r2SCAN meta-GGA gives Sc₆AuAl₅ (space group Cmmm) an average Bader charge of Sc of 1.36 e, an average Bader charge of Au of -1.99 e and an average Bader charge of Al of -1.24 e.

r2SCAN meta-GGA gives Ca2Mg3Zn (space group R-3m) an unscreened free-carrier plasma energy ħω_p of 5.37 eV, a minimum Drude plasma frequency over polarization directions of 5.26 eV, a lowest plasmon energy of 10.45 eV, a negative of the ratio of the real to the imaginary part of the permittivity at 633 nm of 2.7, an α_s (opaque sample) of 21 % and a visible transmittance T_vis at a film thickness of 10 nm of 48 %.

r2SCAN meta-GGA gives Hf5Nb (space group P-62m) a real part of the dielectric constant at a wavelength of 633 nm of 3.5 and an imaginary permittivity ε″ at 633 nm of 29.

HSE06 hybrid DFT predicts that Cs₂OsO₃ (space group P6₃/mmc) has a magnitude of the largest Os magnetic moment within atomic spheres of 0.72 μ_B and a magnitude of the largest O magnetic moment within atomic spheres of 0.18 μ_B.

r2SCAN meta-GGA gives Li₂MnHfS₄ (space group P2/m) an atomic volume of 17.7 A^3/atom.

r2SCAN+rVV10 gives K₂PdCl₄ (space group P4/mmm) a Pd–Cl nearest-neighbor distance of 2.32 angstrom and a K–Cl nearest-neighbor distance of 3.19 angstrom.

r2SCAN meta-GGA predicts that CsRb2HgF5 (space group I4/mcm) has a convex hull distance ΔE_hull of 64 meV atom⁻¹, a cohesive energy of 3.22 eV/atom, a mass density of 5.18 g/cm3 and an energy of formation including the spin-orbit interaction of -2.441 eV/atom.

r2SCAN meta-GGA predicts that RbAcPd₆O₈ (space group Pm3̄) has an interband part of Im ε(ω) at a photon energy of 0.5 eV of 16, an interband part of Im ε(ω) at a photon energy of 0.75 eV of 9.7, an interband part of Im ε(ω) at a photon energy of 1 eV of 17, an interband part of Im ε(ω) at a photon energy of 1.25 eV of 16, an interband part of Im ε(ω) at a photon energy of 1.5 eV of 15 and an interband part of Im ε(ω) at a photon energy of 2 eV of 7.3.